rev-vdW-DF2 run on α-cristobalite SiO₂(101) surface with 4.9 single silanol groups per nm², band of the Si-O stretch of O bonded to Mo and Si (mixed with the Mo-O stretch of O bonded to Mo and Si; one mode per cell) at the reacting site before the step O-MoOCl3* + H2S → O-MoOCl2(SH)* + HCl (earlier: MoOCl4 binds at O-H and loses Cl as HCl), 1.6 nm² cell (remark: such values missed their lab check in r2SCAN+rVV10) finished: harmonic wavenumber = 934 cm-1